Simulation summary

According to DFT (PBEsol), GaN (wurtzite), Y content 16.7% of cation sites ((0001) film at +2% biaxial strain, one quasi-random Ga40Y8N48 cell) (remark: not checked against measurements) has a basal-plane static dielectric constant at fixed strain of 11.82 and a low-frequency dielectric constant for E ∥ c, clamped cell of 14.23.
At the DFT-LDA level, ZnO (wurtzite), Mg content 16.7% of cation sites ((0001) film at +2% biaxial strain, one quasi-random Zn40Mg8O48 cell) (remark: not checked against measurements) shows a basal-plane static dielectric constant at fixed strain of 8.67 and a low-frequency dielectric constant for E ∥ c, clamped cell of 9.79.
According to DFT (PBEsol), AlN (wurtzite), Sc content 20.8% of cation sites (stress-free, one quasi-random Al38Sc10N48 cell) has a basal-plane static dielectric constant at fixed strain of 9.37 and a low-frequency dielectric constant for E ∥ c, clamped cell of 12.13.
According to DFT (PBEsol), Al$_{0.67}$Sc$_{0.33}$N (wurtzite), B content 8.33% of cation sites ((0001) film at -1% biaxial strain, one quasi-random Al28Sc16B4N48 cell) (remark: not checked against measurements) has a basal-plane static dielectric constant at fixed strain of 10.66 and a low-frequency dielectric constant for E ∥ c, clamped cell of 17.19.
At the r2SCAN meta-GGA level, wurtzite AlN with Si on 4.17% of the cation sites and C on 4.17% of the anion sites (stress-free, one quasi-random Al46Si2C2N46 cell) shows a basal-plane static dielectric constant at fixed strain of 7.94 and a low-frequency dielectric constant for E ∥ c, clamped cell of 9.41.
According to DFT-LDA, GaN (wurtzite), Gd content 8.33% of cation sites ((0001) film at +2% biaxial strain, one quasi-random Ga44Gd4N48 cell) (remark: not checked against measurements) has a basal-plane static dielectric constant at fixed strain of 11.04 and a low-frequency dielectric constant for E ∥ c, clamped cell of 12.36.
At the HSE06 hybrid DFT level, wurtzite GaN with Ge on 6.25% of the cation sites and compensating vacancies on 2.08% of the cation sites (stress-free, one quasi-random Ga44Ge3N48 cell) (remark: not checked against measurements) shows a basal-plane static dielectric constant at fixed strain of 9.43 and a low-frequency dielectric constant for E ∥ c, clamped cell of 10.39.
According to r2SCAN+rVV10, wurtzite Zn0.67Mg0.33O with La on 12.5% of the cation sites and compensating vacancies on 6.25% of the cation sites (stress-free, one quasi-random Zn23Mg16La6O48 cell) (remark: not checked against measurements) has a basal-plane static dielectric constant at fixed strain of 10.33 and a low-frequency dielectric constant for E ∥ c, clamped cell of 12.91.
According to DFT-LDA, GaN (wurtzite), Dy content 16.7% of cation sites (stress-free, one quasi-random Ga40Dy8N48 cell) (remark: not checked against measurements) has a basal-plane static dielectric constant at fixed strain of 10.78 and a low-frequency dielectric constant for E ∥ c, clamped cell of 12.60.
At the DFT-LDA level, wurtzite AlN co-doped with Ca (8.33% of cation sites) and Si (8.33% of cation sites) ((0001) film at -3% biaxial strain, one quasi-random Al40Ca4Si4N48 cell) (remark: not checked against measurements) shows a basal-plane static dielectric constant at fixed strain of 8.35 and a low-frequency dielectric constant for E ∥ c, clamped cell of 10.00.
At the HSE06 hybrid DFT level, Mg/O co-substituted wurtzite AlN (4.17% of cation sites Mg, 4.17% of anion sites O) (stress-free, one quasi-random Al46Mg2N46O2 cell) shows a basal-plane static dielectric constant at fixed strain of 7.68 and a low-frequency dielectric constant for E ∥ c, clamped cell of 9.21.
According to DFT-LDA, wurtzite Al$_{0.67}$Sc$_{0.33}$N co-doped with Mg (2.08% of cation sites) and Ti (2.08% of cation sites) (stress-free, one quasi-random Al30Sc16TiMgN48 cell) has a basal-plane static dielectric constant at fixed strain of 9.97 and a low-frequency dielectric constant for E ∥ c, clamped cell of 14.43.
According to DFT (PBEsol), wurtzite GaN with Nd on 8.33% of the cation sites (stress-free, one quasi-random Ga44Nd4N48 cell) (remark: not checked against measurements) has a basal-plane static dielectric constant at fixed strain of 11.15 and a low-frequency dielectric constant for E ∥ c, clamped cell of 12.64.
According to DFT-LDA, wurtzite GaN co-doped with Zn (16.7% of cation sites) and Zr (16.7% of cation sites) ((0001) film at +2% biaxial strain, one quasi-random Ga32Zn8Zr8N48 cell) (remark: not checked against measurements) has a basal-plane static dielectric constant at fixed strain of 12.15 and a low-frequency dielectric constant for E ∥ c, clamped cell of 17.49.
At the DFT-LDA level, wurtzite GaN with Y on 8.33% of the cation sites ((0001) film at -2% biaxial strain, one quasi-random Ga44Y4N48 cell) (remark: not checked against measurements) shows a basal-plane static dielectric constant at fixed strain of 9.90 and a low-frequency dielectric constant for E ∥ c, clamped cell of 11.29.
According to r2SCAN meta-GGA, wurtzite Ga0.75Sc0.25N with Gd on 8.33% of the cation sites (stress-free, one quasi-random Ga32Sc12Gd4N48 cell) (remark: not checked against measurements) has a basal-plane static dielectric constant at fixed strain of 11.10 and a low-frequency dielectric constant for E ∥ c, clamped cell of 14.05.